Computed values

When AlN (F-43m) (-2% uniaxial strain along [001]) is calculated with RPBE, the E(ε) − E(0) is 2.332 meV atom⁻¹ and the uniaxial stress (tension positive) is -3.365 GPa. When Ge7Si3 (#160) (-3% biaxial strain in the (0001) plane) is calculated with GGA-PBEsol (remark: doubtful), the E(ε) − E(0) is 24.97 meV atom⁻¹. We ran PBE+D3(BJ) on S7SeTi2V2 (#156) (on the lattice of V2Sn2S7Se) and found that its net magnetization is 0.17 μB per atom. We ran r2SCAN+D3(BJ) on tantalum tungsten selenide (TaWSe4) (#164) and found that its V/N is 21.4 Å3/atom. We ran GGA-PBEsol on barium lead hafnium oxide (BaPbHf2O6) (#123) (-1.6% biaxial strain in the (001) plane) and found that its E(ε) − E(0) is 9.801 meV atom⁻¹ and its average in-plane normal stress (+ tensile, − compressive) is -6.929 GPa. When Ni (nickel) (+1.6% uniaxial strain along [001], other dimensions held) is calculated with EAM (force field), the E(ε) − E(0) is 2.095 meV atom⁻¹ and the uniaxial stress (tension positive) is 3.829 GPa. We ran WC on rock-salt yttrium monoselenide (+2.4% biaxial strain in the (001) plane, other dimensions held) and found that its calculated bandgap energy is 0.00 eV. Measurements on unstrained YSe (Fm-3m) find a band gap of 0 eV (a metal, no gap). We ran PET-OMat-S (machine-learned potential) on Al2PAs (P3m1) and found that its second-order elastic constant C44 is 35.79 GPa, its Poisson's ratio ν_H in the Hill approximation is 0.259, its empirically predicted hardness H_V is 6.412 GPa, its longitudinal sound speed in the polycrystalline material is 6.607 km/s, its polycrystalline shear wave velocity is 3.765 km/s and its Debye temperature Θ_D from the average sound velocity is 443.6 K. We ran GGA-PBEsol on GeHfSiTi (#6) and found that its V/N is 16.3 Å3/atom. We ran GGA-PBEsol on intermetallic FeCu3 (#123) (+2.4% biaxial strain in the (001) plane) and found that its V/N is 11.6 Å3/atom. When ZnSiN2 (zinc silicon nitride) (#187) is calculated with optB86b-vdW, the enthalpy of formation is 0.28 eV atom⁻¹. When Mg6SeTe5 (P-3m1) is calculated with PET-MAD-S 1.6 (machine-learned potential), the VRH shear modulus G is 32.47 GPa, the isotropic Young's modulus in the Voigt–Reuss–Hill (VRH) scheme is 79.63 GPa, the second-order elastic constant C11 is 89.16 GPa, the second-order elastic constant C12 is 26.18 GPa, the second-order elastic constant C13 is 28.16 GPa and the second-order elastic constant C33 is 92.73 GPa.